Calculated properties

Task: estimate the r2SCAN+rVV10 result for MoS2(0001) [R3m] grown on Zn2SnO4(101) [Imma] [spinel (111)].
Answer: interface separation energy 0.695 J/m², minimum distance across the interface d_min 2.45 Å and potential step due to the interface dipole -0.346 eV

Q: What does r2SCAN+rVV10 give for Pb2ZrTiO6(110) [I4mm] [perovskite (100)] grown on Te(10-10) [P3_121]?
A: The interface separation energy is 0.451 J/m², the minimum distance across the interface d_min is 2.45 Å and the potential step due to the interface dipole is -0.0341 eV.

Q: What does r2SCAN+rVV10 with HSE06 band edges give for Bi2O2Se(103) [I4/mmm]/CaMg2As2(0001) [P-3m1]?
A: The valence band offset (film relative to the substrate) is -1.23 eV and the conduction band offset (film relative to the substrate) is -2.13 eV.

Q: What does r2SCAN+rVV10 with HSE06 band edges give for the TiSi2(010) [Cmcm]/Gd3Ga5O12(110) [Ia-3d] interface (remark: this method failed a lab check: a barrier's change between two metals on one substrate; 4f levels left out)?
A: The n-SBH is 0.906 eV and the p-SBH is 4.29 eV.

Task: estimate the r2SCAN+rVV10 with HSE06 band edges result for SiO2(110) [I-42d]/BeTe(100) [F-43m].
Answer: valence band offset (film relative to the substrate) -4.38 eV and conduction band offset (film relative to the substrate) 1.06 eV

Q: What does r2SCAN+rVV10 with HSE06 band edges give for MoS2(0001) [R3m]/BaMg2As2(10-11) [P-3m1]?
A: The valence band offset (film relative to the substrate) is -0.927 eV and the conduction band offset (film relative to the substrate) is -1.09 eV.

Task: estimate the r2SCAN+rVV10 with HSE06 band edges result for RuP2(101) [Pnnm]/BaSnO3(100) [Pm-3m].
Answer: valence band offset (film relative to the substrate) 1.91 eV and conduction band offset (film relative to the substrate) 0.373 eV

Q: What does r2SCAN+rVV10 with HSE06 band edges give for Si(111) [Fd-3m]/Bi2O2Se(112) [I4/mmm], lattice match 3?
A: The valence band offset (film relative to the substrate) is 1.18 eV and the conduction band offset (film relative to the substrate) is 1.35 eV.

Q: What does r2SCAN+rVV10 give for P63mc InN(11-20) on Cmc21 BaMgF4(010)?
A: The interface separation energy is 0.528 J/m², the minimum distance across the interface d_min is 2.27 Å and the potential step due to the interface dipole is 0.312 eV.

Q: What does r2SCAN+rVV10 give for monolayer MoS2 stacked on monolayer PbBi2Te4?
A: The interlayer adhesion energy is 15.4 meV/Å², the vertical distance between the layers is 3.48 Å and the interface dipole barrier is 0.107 eV.

Task: estimate the r2SCAN+rVV10 result for Ta2AlC(0001) [P6_3/mmc] grown on MgSiAs2(110) [I-42d] (remark: this method failed a lab check: work of separation).
Answer: interface separation energy 3.09 J/m²

Task: estimate the r2SCAN+rVV10 result for single-layer WSi2N4/Nb(100) (remark: the sheet didn't stay whole).
Answer: ideal work of separation (unrelaxed) 1.46 J/m², vertical distance between the monolayer and the surface 2.63 Å, work function Φ of the contact 3.65 eV and E_vac(with sheet) − E_vac(without sheet) 0.0278 eV

Q: What does r2SCAN give for Hf6CN5 (space group C2/m, monoclinic)?
A: The E_f is -1.79 eV atom⁻¹.

Q: What does HSE06 with spin–orbit coupling give for the InGaP (31.25% In)/AlAsP (6.25% P) interface, (001) orientation, at the in-plane lattice constant of GaAs?
A: The conduction band offset (second layer relative to the first layer) is -0.147 eV, the valence band offset (first layer relative to the second layer) is 0.174 eV, the calculated band gap Eg of the first layer is 1.96 eV and the calculated band gap Eg of the second layer is 1.99 eV.

Q: What does r2SCAN+rVV10 with HSE06 band edges give for the CoPt(001) [P4/mmm]/Ba3GeO(010) [Pnma] interface (remark: this method failed a lab check: a barrier's change between two metals on one substrate)?
A: The n-SBH is 0.584 eV and the p-SBH is -0.00331 eV.

Q: What does r2SCAN+rVV10 give for CdS(0001)A [P6_3mc] grown on Al2O3(0001) [R-3c]?
A: The interface separation energy is 1.08 J/m², the minimum distance across the interface d_min is 2.33 Å and the potential step due to the interface dipole is -0.223 eV.

Q: What does HSE06 with r2SCAN's spin-orbit shift give for monolayer HfSe3 stacked on monolayer MoO3 (remark: unreliable, as it has next to no gap)?
A: The calculated band gap Eg of the bottom layer is 3.04 eV and the calculated band gap Eg of the top layer is 1.05 eV.

Task: estimate the r2SCAN+rVV10 with HSE06 band edges result for PtS2 on InSe.
Answer: conduction band offset (top layer relative to the bottom layer) -0.175 eV

Task: estimate the r2SCAN+rVV10 with HSE06 band edges result for K2O(110) [Fm-3m]/CuInSe2(101) [I-42d].
Answer: valence band offset (film relative to the substrate) -0.197 eV and conduction band offset (film relative to the substrate) 2.28 eV

Q: What does r2SCAN+rVV10 give for monolayer MoSeTe stacked on monolayer PtSSe?
A: The interlayer adhesion energy is 16.0 meV/Å², the vertical distance between the layers is 3.69 Å and the interface dipole barrier is -0.139 eV.

Q: What does r2SCAN with hybrid band edges give for amorphous Si0.7Er0.3O1.85/GaN (remark: a learned potential made the glass; 4f levels left out)?
A: The ΔEv (barrier for holes) is 1.36 eV.

Task: estimate the r2SCAN+rVV10 result for PtSn2(111) [Fm-3m] grown on Ir(111) [Fm-3m].
Answer: interface separation energy 2.72 J/m², minimum distance across the interface d_min 2.69 Å and contact potential difference V_CPD -1.34 eV

Q: What does r2SCAN+rVV10 with HSE06 band edges give for F-43m ZnS(110) on F-43m CuI(110)?
A: The valence band offset (film relative to the substrate) is -1.49 eV and the conduction band offset (film relative to the substrate) is -0.638 eV.

Task: estimate the r2SCAN+rVV10 with HSE06 band edges result for the Mo3B2(201) [P4/mbm]/ThSe2(101) [Pnma] interface (remark: this method failed a lab check: a barrier's change between two metals on one substrate).
Answer: n-SBH -0.0498 eV and p-SBH 1.10 eV

Q: What does r2SCAN+rVV10 with HSE06 band edges give for ZnSe(110) [F-43m]/K2Se(110) [Fm-3m], lattice match 2?
A: The valence band offset (film relative to the substrate) is 0.730 eV and the conduction band offset (film relative to the substrate) is 0.111 eV.

Q: What does r2SCAN+rVV10 give for P21/c NdS2(011) on Pnma AlO2H(100)?
A: The interface separation energy is 0.648 J/m², the minimum distance across the interface d_min is 2.05 Å and the potential step due to the interface dipole is -0.212 eV.

Q: What does HSE06 with spin–orbit coupling give for the GeSn (12.5% Sn)/SiGe (46.875% Ge) interface, (001) orientation, at the in-plane lattice constant of Ge0.9Sn0.1?
A: The conduction band offset (second layer relative to the first layer) is -0.233 eV, the valence band offset (first layer relative to the second layer) is 0.327 eV, the calculated band gap Eg of the first layer is 0.280 eV and the calculated band gap Eg of the second layer is 0.374 eV.

Q: What does r2SCAN+rVV10 with HSE06 band edges give for C2/m ZnV2O6(10-1) on P63/mmc MoTe2(0001), fit 2?
A: The valence band offset (film relative to the substrate) is -2.78 eV and the conduction band offset (film relative to the substrate) is -0.410 eV.

Q: What does r2SCAN give for the interface between Hf3Tl and amorphous Al2O3 (remark: a learned potential made the glass)?
A: The electrode work function (WF) after interface cleavage is 3.65 eV and the work of separation W_sep without relaxation is 2.27 J/m².

Task: estimate the r2SCAN+rVV10 with HSE06 band edges result for Si(111) [Fd-3m]/Cu2O(111) [Pn-3m].
Answer: valence band offset (film relative to the substrate) 0.527 eV and conduction band offset (film relative to the substrate) -0.309 eV

Task: estimate the HSE06 with spin–orbit coupling result for the InAlN (12.5% In)/AlGaN (37.5% Al) interface, (0001) orientation, at the in-plane lattice constant of In0.1875Al0.8125N (remark: this method failed a lab check: barrier for holes).
Answer: valence band offset (first layer relative to the second layer) -0.244 eV

Q: What does r2SCAN+rVV10 with HSE06 band edges give for monolayer WSTe stacked on monolayer SnSb2Te4?
A: The conduction band offset (top layer relative to the bottom layer) is 1.35 eV.